DFT results

Within r2SCAN+U, Mo<sub>19</sub>O<sub>48</sub> in P2 is found to have a cell volume per atom of 18.1 Å^3/atom. Ru<sub>2</sub>TiP<sub>3</sub> in P2<sub>1</sub>2<sub>1</sub>2<sub>1</sub> was studied in r2SCAN+rVV10, where its net spin moment equals 0.00 μ_B/atom. Within r²SCAN, orthorhombic Pb<sub>3</sub>O<sub>4</sub> is found to have an ε<sub>∞</sub> (r2SCAN) of 5.40. the Ir<sub>4</sub>Bi<sub>3</sub>CeO<sub>14</sub>(10-11) surface in R-3m was studied in r²SCAN, where its γ<sub>surf</sub> equals 1.17 J/m². CdBr2 in Pnnm was studied in HSE06, where its calculated bandgap energy equals 3.11 eV. In experiments on CdBr2 (R-3m), the band gap is 4.5 eV. Within HSE06, double perovskite RuErSr<sub>2</sub>O<sub>6</sub> (remark: 4f levels left out) is found to have a calculated bandgap energy of 2.35 eV. Mo5O12 in Pbcn was studied in a learned potential, harmonic, on a structure that the potential relaxed and DFT didn't, where its lowest Γ-point optical phonon frequency from a machine-learned potential (negative if imaginary) equals 34 cm^-1, its maximum phonon frequency at Γ from a machine-learned interatomic potential (no NAC) equals 927 cm^-1, its minimum phonon frequency over cell-doubling q-points with a machine-learned interatomic potential (negative values denote imaginary frequencies) equals 17 cm^-1, its frequency of the most unstable phonon mode with a machine-learned interatomic potential (negative, or 0 if all modes are stable) equals 0 cm^-1, its MLIP maximum phonon frequency equals 927 cm^-1 and its ⟨ω<sub>ph</sub>⟩ (ML potential) equals 383 cm^-1. Within HSE06+D3, Ti8OsCu2Te in P-1 is found to have a net spin moment of 0.00 μ_B/atom. KTcO(AsO4) in C2/c was studied in HSE06, where its calculated bandgap energy equals 2.31 eV. Within r²SCAN, V<sub>4</sub>LiO<sub>6</sub> in Ia-3 (remark: the magnetic order is undecided) is found to have a max. atomic moment of 2.09 μ_B, a magnetization of 0.00 T and an energy of the lowest non-ferromagnetic order relative to the ferromagnetic state of -17 meV per magnetic atom. GaIn<sub>7</sub>Fe<sub>6</sub>O<sub>21</sub> in P2<sub>1</sub>/m was studied in r2SCAN+U, where its modulus of rigidity equals 76 GPa and its Young modulus equals 201 GPa. Within a learned potential, at 300 K with vibrations, on a structure that the potential relaxed and DFT didn't, FeLiAsO<sub>4</sub> in C222<sub>1</sub> is found to have a vibrationally corrected equilibrium volume at 300 K (machine learning interatomic potential) of 13.32 Å^3/atom.